TiMoAlC [P63mc], neutral Mo vacancy, 32-atom cell, from the pure elements / DFT-PBEsol / formation energy: 3.72 eV
cubic InRh4Se8 [No. 216] / DFT (r2SCAN) / lattice constant a: 10.60 Å